Simulation summary

a-SiO2 (4.1 OH/nm²), reaction O-H* + Ru(EtCp)2 → O-Ru(EtCp)* + EtCpH (Ru(EtCp)2 = bis(ethylcyclopentadienyl)ruthenium) at a full inhibitor layer of dichlorodimethylsilane (bound by SiMe2Cl2 + H* → SiC2H6Cl* + HCl; 2.8 per nm²), less one molecule per cell,, 1.45 nm² cell, gas at 10 Pa by transition-state theory on ωB97M-V//r²SCAN+rVV10 (remark: not checked against measurements; one patch of a glass that a learned potential made; the slab has a lower form; with estimated vibrations) => log10 of the net rate per site in s⁻¹ at 150 °C, ignoring competing reactions -25.9, log10 of the net rate per site in s⁻¹ at 250 °C, ignoring competing reactions -21.6, log10 of the net rate per site in s⁻¹ at 350 °C, ignoring competing reactions -18.6